| compound | space group | method | atomic volume [Å³/atom] |
|---|---|---|---|
| CrCdO6I | P-31c | PET-OMat-S (machine-learned potential) | 13 |
| Mo3Co2NiSi3 | P3m1 | r2SCAN+rVV10 | 14 |